Calculated properties

Formula; Space group; System; Functional; Remark; Result
SiC; P63mc; Ni on Si's site at the threading edge (a-type) dislocation, 4H polytype, Burgers vector 1/3⟨11-20⟩, line along [0001], glide plane (1-100), lowest core structure found, one defect per 10.1 Å of line; HSE06 on r2SCAN geometries; "the same calculation in r2SCAN missed its lab check in Si; may not be converged with the cell's size; a better reconstructed core would probably bind less"; "binding energy to the dislocation (positive if they attract, charge -1) 2.34 eV; binding energy to the dislocation (positive if they attract, charge 0) 2.85 eV"
InP; F-43m; Sn on In's site at the P core of the 90° Shockley partial, Burgers vector 1/6⟨112⟩, line along ⟨110⟩, glide plane (111), core structure: glide set, with the double-period reconstruction, one defect per 16.7 Å of line; HSE06 on r2SCAN geometries; "the same calculation in r2SCAN missed its lab check in Si; includes the potential of a charged line, which depends on the cell"; "binding energy to the dislocation (positive if they attract, Fermi level 0.55 eV above the valence band) -0.01 eV; binding energy to the dislocation (positive if they attract, Fermi level 1.35 eV above the valence band) 0.68 eV"
gallium arsenide; F-43m; Si on the As sublattice at the Ga-terminated core of the Frank partial dislocation of vacancy character, b = 1/3⟨111⟩, ξ = ⟨110⟩, SF plane (111), best core geometry from the search, supercell length 16.0 Å per defect along the line; DFT (r2SCAN); "this method missed its lab check in Si; includes the potential of a charged line, which depends on the cell"; "binding energy to the dislocation (positive if they attract, Fermi level 0.09 eV above the valence band) 0.29 eV; binding energy to the dislocation (positive if they attract, Fermi level 0.85 eV above the valence band) 0.24 eV"
gallium nitride; P6_3mc; Na interstitial at the perfect 1/3⟨11-20⟩(0001) screw dislocation, Burgers vector 1/3⟨11-20⟩, line along ⟨11-20⟩, core structure: shuffle set, in the middle of a six-membered ring, one defect per 12.7 Å of line; DFT (r2SCAN); "this method missed its lab check in Si; the core shifts or is rebuilt, so it depends on the defects' spacing"; binding energy to the dislocation (positive if they attract, charge +1) 0.65 eV
gallium antimonide; F-43m; Mg_Ga at the Ga core of the 90° Shockley partial dislocation, Burgers vector 1/6⟨112⟩, line along ⟨110⟩, glide plane (111), core structure: glide set, with the double-period reconstruction, one defect per 17.3 Å of line; dielectric-dependent r2SCAN hybrid on r2SCAN geometries; "the same calculation in r2SCAN missed its lab check in Si; includes the potential of a charged line, which depends on the cell; an electronic state is unsure"; binding energy to the dislocation (positive if they attract, charge -1) 0.21 eV
Si; Fd-3m; In on Si's site at the Frank partial of vacancy type, Burgers vector 1/3⟨111⟩, line along ⟨110⟩, fault plane (111), core structure: 5/7 ring, with every atom fourfold, one defect per 15.4 Å of line; dielectric-dependent r2SCAN hybrid on r2SCAN geometries; the same calculation in r2SCAN missed its lab check; binding energy to the dislocation (positive if they attract, Fermi level at mid-gap, charge +1 at the core and -1 in the bulk) 1.06 eV
germanium; Fd-3m; 90° Shockley partial dislocation with an O interstitial, Burgers vector 1/6⟨112⟩, line along ⟨110⟩, glide plane (111), core structure: glide set, with the single-period reconstruction, one defect per 16.1 Å of line; DFT (r2SCAN); this method missed its lab check in Si; "binding energy to the dislocation (positive if they attract, Fermi level 0.02 eV above the valence band) 0.90 eV; binding energy to the dislocation (positive if they attract, Fermi level 0.25 eV above the valence band) 0.90 eV"
GaP; F-43m; As on Ga's site at the Ga core of the 30° Shockley partial, Burgers vector 1/6⟨112⟩, line along ⟨110⟩, glide plane (111), core structure: glide set, with its core atoms paired along the line, one defect per 15.4 Å of line; DFT (r2SCAN); this method missed its lab check in Si; binding energy to the dislocation (positive if they attract, charge 0) 1.14 eV
aluminum antimonide; F-43m; zinc interstitial at the Al-core 30-degree Shockley partial, Burgers vector 1/6⟨112⟩, line along ⟨110⟩, glide plane (111), core structure: glide set, with its core atoms paired along the line, one defect per 17.5 Å of line; HSE06 on r2SCAN geometries; the same calculation in r2SCAN missed its lab check in Si; "binding energy to the dislocation (positive if they attract, Fermi level 0.28 eV above the valence band) 1.18 eV; binding energy to the dislocation (positive if they attract, Fermi level 1.35 eV above the valence band) 0.54 eV"
aluminum nitride; P6_3mc; Y_Al at a c-type screw threading dislocation, b = [0001], line direction [0001], lowest-energy core found, one defect every 10.0 Å along the line; HSE06 on r2SCAN geometries; the same calculation in r2SCAN missed its lab check in Si; "binding energy to the dislocation (positive if they attract, Fermi level 1.8 eV above the valence band) 4.06 eV; binding energy to the dislocation (positive if they attract, Fermi level 3.94 eV above the valence band) 4.60 eV"
aluminum arsenide; F-43m; S_As at the Al core of the 30° Shockley partial dislocation, Burgers vector 1/6⟨112⟩, line along ⟨110⟩, glide plane (111), core structure: glide set, with its core atoms paired along the line, one defect per 16.1 Å of line; dielectric-dependent r2SCAN hybrid on r2SCAN geometries; "the same calculation in r2SCAN missed its lab check in Si; includes the potential of a charged line, which depends on the cell"; binding energy to the dislocation (positive if they attract, charge +1) 0.55 eV
aluminum phosphide; F-43m; Zn_Al at the P core of the 30° Shockley partial dislocation, Burgers vector 1/6⟨112⟩, line along ⟨110⟩, glide plane (111), core structure: glide set, with its core atoms paired along the line, one defect per 15.5 Å of line; DFT (r2SCAN); "this method missed its lab check in Si; the clean dislocation would itself be charged; includes the potential of a charged line, which depends on the cell"; binding energy to the dislocation (positive if they attract, charge -1) 0.42 eV